Fe6PtPdIr2 (P4mm); MACE-MPA-0 (machine-learned potential) (remark: not the ground state); bulk modulus 176 GPa
Ru2Sn3Pb (Fmm2); PET-OMat-S (machine-learned potential); bulk modulus 108 GPa
Bi2Se2Te (Pm, no. 6); PET-OMAD-S+D3(BJ) (machine-learned potential); bulk modulus 45 GPa
HfFeNiSi2 (I-4m2, no. 119); PBEsol; bulk modulus 200 GPa
ZrMn6GaSi5 (P-6m2, no. 187); PBEsol; bulk modulus 170 GPa
CoPtNi6 (P-6m2, no. 187); PBEsol; bulk modulus 236 GPa
Nb4Au3 (P6/mmm, no. 191); r2SCAN; bulk modulus 192 GPa
LaIrCoO6 (P312); MACE-MPA-0 (machine-learned potential); bulk modulus 117 GPa